the gas-phase dissociation CH2CN⁻ → CH2C⁻ + N, parent molecule: cyanomethyl radical by ωB97M-V//ωB97X-D3(BJ) (remark: not checked against measurements) -> dissociation energy at 0 K 7.50 eV
the gas-phase dissociation Al(vinyl)Cl⁺ → Al(vinyl) + Cl⁺ by ωB97M-V//ωB97X-D3(BJ) (remark: not checked against measurements) -> dissociation energy at 0 K 9.59 eV